Computed values

* Sr2ScBi2 (Ibam): r2SCAN+rVV10 avg. Bader charge (Sr) 1.38 e, avg. Bader charge (Sc) 1.21 e, avg. Bader charge (Bi) -1.98 e
* Rb₂MnSe₂S (P-1): r2SCAN+rVV10 spacing between the uppermost valence band and the next one of like spin 0.02 eV
* Gd₃NpO₄Br₄ (Amm2): r2SCAN+rVV10 spacing between the uppermost valence band and the next one of like spin 0.00 eV
* ZnMnP2O7 (P21/c): r2SCAN+U spacing between the uppermost valence band and the next one of like spin 0.11 eV
* Cu₂Ag₂Zn₃ intermetallic (C2/m): r²SCAN hyperbolic window width 0.00 eV, mean ε2 over 800–2500 nm (interband only, no Drude term) 20
* Rb₂CoBr₄ (rubidium cobalt bromide) (Pnma): HSE magnitude of the largest Co magnetic moment within atomic spheres 2.59 Bohr magnetons
* Na₃Mg₂NpO₆ (sodium magnesium neptunium oxide) (C2/m): r²SCAN Np atomic magnetic moment μ(Np) 1.83 Bohr magnetons
* Ca3O2(SO4) (Cmc21): r2SCAN shifted to the HSE06 gap optical absorption edge at 1 μm⁻¹ (direct transitions only) 5.17 eV, calculated energy difference ΔE (absorption onset minus band gap) 0.78 eV, optical absorption edge at 10 μm⁻¹ (direct transitions only) 6.43 eV, direct absorption coefficient at 589 nm 0.00 per μm, photovoltaic efficiency limit of a 0.5 μm film from direct optical transitions 0.0 %